Simulation summary

We ran PET-OMAD-S (machine-learned potential) on monoclinic ordered In₀.₅Al₀.₅Se (space group C2/c) (remark: without LO-TO splitting) and found that its highest zone-center phonon frequency is 401 cm-1. When trigonal YSn₂N₃ (space group P3̄m1) is calculated with PET-OMat-S (machine-learned potential) (remark: without LO-TO splitting), the highest zone-center phonon frequency is 468 cm-1. We ran GGA-PBEsol on IrSnTe (space group P21/c) (-4.5% biaxial strain in the (001) plane, other dimensions held) (remark: without LO-TO splitting) and found that its highest zone-center phonon frequency is 261 cm-1. We ran GGA-PBEsol on ScB3N4 (space group Pm) (remark: without LO-TO splitting) and found that its highest zone-center phonon frequency is 1200 cm-1.